* S2Ti (space group No. 141), phosphorus atom occupying a sulfur lattice site (P(S)), 1/32 substitution: r2SCAN meta-GGA energy of substitution 2.40 eV
* Al3Co2Ga (space group No. 224): BEEF-vdW average volume per atom 15.2 Å3/atom
* Ni12Ti (space group No. 139), neutral nickel vacancy (V(Ni)) (10-fold site), supercell of 26 atoms, under titanium-rich conditions: MACE-MPA-0 (machine-learned potential) formation enthalpy 0.99 eV
* C4Ti7Zr (space group No. 6), neutral carbon vacancy (V(C)) (site 2 of 3), 36-atom simulation cell: r2SCAN meta-GGA D(E) averaged from about 0.4 eV below to about 0.4 eV above EF 0.685 states/eV per atom
* ILaPt (space group No. 164), 2D sheet, 1 layer thick: r²SCAN+rVV10 electron affinity 3.94 eV
* Sn3S4Se2 (space group R3): LAK (remark: doubtful) harmonic mean of the directional hole effective masses 0.701 m₀
* CuPd2 (space group No. 139), iron atom occupying a copper lattice site (Fe(Cu)), 1/9 substitution: DFT (PBEsol) (remark: doubtful) energy of substitution -0.19 eV
* GaScTa (space group No. 129), tin atom occupying a gallium lattice site (Sn(Ga)), 1/8 substitution: DFT-LDA D(E) averaged from about 0.4 eV below to about 0.4 eV above EF 0.715 states/eV per atom
* CaCu2Zn2 (space group No. 139): DFT (PBEsol) enthalpy of formation -0.13 eV per atom
* GeHfO8Sn2 (space group No. 65): HSE06 hybrid DFT electron effective mass 0.30 m₀
* scheelite CaO4W, rhodium atom occupying a tungsten lattice site (Rh(W)), x_Rh = 25%: AK13 theoretical widest DOS gap near the Fermi level EF 1.167 eV, theoretical energy of the lowest unoccupied state relative to the highest occupied state 0.463 eV
* Nb3Mo2CrC4N2 (space group C2/m): PET-OMat-S (machine-learned potential) (remark: not the ground state) enthalpy of formation -0.26 eV per atom
* Cd3S4Se2Zn3 (space group No. 8): Stillinger-Weber (force field) bulk elastic modulus 69 GPa
* Cl3FeK (space group No. 12): M06-SX magnetic moment per atom 0.80 μ_B/atom
* Al3In2P4Sb(11-20) (space group No. 160), t_film = 4.1 Å: HSE06 hybrid DFT electron affinity 3.41 eV
* BaCuPd2O4 (space group Ama2): r2SCAN meta-GGA D(E) averaged from about 0.4 eV below to about 0.4 eV above EF 0.395 states/eV per atom, mixing energy relative to BaCu3O4 and BaPd3O4 in the Pm-3n structure -15.68 meV/atom
* α-MoO3, iron atom occupying a molybdenum lattice site (Fe(Mo)), x_Fe = 12.5%: r²SCAN+rVV10 net spin magnetization integrated over the cell 2 Bohr magnetons
* Br2CoH4O2 (space group No. 12), neutral hydrogen vacancy (V(H)), 27-atom simulation cell: HSE06 hybrid DFT theoretical energy of the lowest unoccupied state relative to the highest occupied state 2.082 eV, net spin magnetization integrated over the cell 10 Bohr magnetons
* AuPt2Sr6(10-10) (space group No. 162), t_film = 12.9 Å: SOGGA theoretical bandgap 0.00 eV
* As3Ga2In2P (space group No. 156), neutral gallium-on-phosphorus antisite defect (Ga(P)), vs. pure elements, 32 atoms/cell: PBEsol+D3(BJ) (remark: doubtful: it includes the strain energy of another functional's geometry) formation enthalpy 1.57 eV
* Ag5Al (space group No. 164): r2SCAN meta-GGA D(E) averaged from about 0.2 eV below to about 0.2 eV above EF 0.254 states/eV per atom
* Rb2ThAg2Se4 (space group C2/m), neutral Se-on-Ag antisite, 27-atom cell, from the pure elements: HSE06 hybrid DFT (remark: doubtful: it includes the strain energy of another functional's geometry) formation enthalpy 1.65 eV
* trirutile O6Ta2V, phosphorus atom occupying an oxygen lattice site (P(O)) (site 2 of 2), 1/24 substitution: r2SCAN meta-GGA (remark: not the ground state) energy of substitution 6.93 eV
* CrGe, (10-10) slab, ≈12 Å thick, Ge → Sn substitution at the outermost Ge sites: DFT (PBEsol) work function φ 4.40 eV